{"formula": "YRh3Ge2", "sg": "No. 191", "xc": "DFT (r2SCAN)", "position of the reflectivity dip [nm]": 470, "reflectance R(λ_dip) [%]": 39}
{"formula": "TaNi2TeSe2", "sg": "No. 11", "xc": "r2SCAN+rVV10", "average volume per atom [Å3/atom]": 21.0}